Computed values

SrH2PbO2Cl2 (Cm) | DFT-PBEsol | directionally averaged hole effective mass (harmonic mean) 2.053 m_e | arithmetic mean of the Voigt and Reuss shear moduli 11.44 GPa | aggregate Young's modulus Y (VRH) 30.68 GPa | highest Gamma-point phonon wavenumber of the calculated cell 3621 cm^-1 | Poisson's ratio ν_H in the Hill approximation 0.341 | longitudinal sound velocity v_l (polycrystalline) 3.141 km s⁻¹
Zn2HgMgTe4 (P3m1), biaxially strained by -2% in the (0001) plane | DFT-HSE06 | theoretical min. direct gap 1.290 eV | E(ε) − E(0) 6.707 meV/atom | direction-averaged in-plane stress σ_ip (positive for tension) -1.732 GPa
KCsSe (P4_2/mmc), in the CsRbSe lattice | PBEsol+SOC | theoretical min. direct gap 1.642 eV
CoFeSrSi2 (I-4m2), biaxially strained by +1.5% in the (001) plane | HISS | theoretical E_g 0.0 eV